Simulation summary

[r²SCAN0+D4] Ag4 O1 S1 (P-43m, #215) (remark: doubtful: it includes the strain energy of another functional's geometry): energy of mixing from Ag2O and Ag2S in the Pn-3m structure = -17.32 meV/atom
[LDA] Ag8 O1 S3 (F-43m, #216) (remark: doubtful: the cell and its end members may not have kept one structure): energy of mixing from Ag2O and Ag2S in the Pn-3m structure = 36.48 meV/atom